Formula, Symmetry, Case, Theory, Calculated Eg (direct) [eV]
CsRb2KH4, No. 123, biaxially strained by -1.5% in the (001) plane, DD-RSH-CAM, 4.881
HfPb2GeO8, No. 35, constrained to the HfSn2GeO8 lattice, GW (G0W0 from r2SCAN), 2.133
TiP2O6F2, P-3m1, +1.5% biaxial strain in the (0001) plane, DFT-r2SCAN, 2.733
WMo3SSe7, No. 156, -, GW (G0W0 from r2SCAN), 1.347